DFT results

At the DFT-PBEsol level, the band of the bend of OH bonded to Si (mixed with the motion of the slab's own bonds; Si-O stretch of OH bonded to Si; 2 modes per cell) at the reacting site before the step O-H* + RuCp2 → O-Ru(C5H5)* + CpH on α-cristobalite SiO2(101) surface with 4.9 single silanol groups per nm² (1.6 nm² cell) (remark: such values missed their lab check in r2SCAN+rVV10) shows an intensity-weighted band centre (harmonic) of 991 cm-1. According to r²SCAN+rVV10, the band of the bend of GeH bonded to B, Ge and two Si (2 modes per cell) at the reacting site after the step BH3(g) → BH2* + H* (at the two atoms of one dimer (bare Ge and bare Ge)) on pristine Si(001)(2×1) (2.4 nm² cell) (remark: the product may have lower forms) has an intensity-weighted band centre (harmonic) of 548 cm-1 and a harmonic wavenumber after deuteration (H → D) of 394 cm-1.